When BeCN2 (Cmc21, No. 36) is calculated with HSE06, of the electrons alone, at long wavelengths, the birefringence is 0.676 and the RI is 2.189. We ran r2SCAN, of the electrons alone on AcBrTe (Pmmn, No. 59) and found that its birefringence is 0.370 and its RI is 2.200. When KLaO2 (R-3m, No. 166) is calculated with HSE06, of the electrons alone, at long wavelengths, the birefringence is 0.169 and the RI is 1.815. We ran r2SCAN, of the electrons alone, at long wavelengths on Bi2CN2O2 (Cmce, No. 64) and found that its birefringence is 0.301 and its RI is 2.620. We ran HSE06, of the electrons alone, at long wavelengths on monoclinic KClO3 (P21/m) and found that its birefringence is 0.100 and its RI is 1.449. Experimentally, it has a size of the birefringence of 0.115 (at 589 nm) and a refractive index of 1.409 (monoclinic, at 589 nm, lower of two listed indices). We ran r2SCAN, of the electrons alone on Br2ILa (P21/m, No. 11) and found that its birefringence is 0.141 and its RI is 2.145. We ran r2SCAN, of the electrons alone, at long wavelengths on Br4Zr (Cmmm, No. 65) and found that its birefringence is 0.282 and its RI is 2.031. We ran r2SCAN, of the electrons alone, at long wavelengths on BBeNaO3 (P63/m, No. 176) and found that its birefringence is 0.097 and its RI is 1.584.